First-principles data

formula & space group & system & theory & electron affinity χ [eV] \\
\hline
AlB$_{2}$N$_{3}$(010) surface & Cm, no. 8 & thickness t = 5.3 Å & DFT (PBE) & 2.73 \\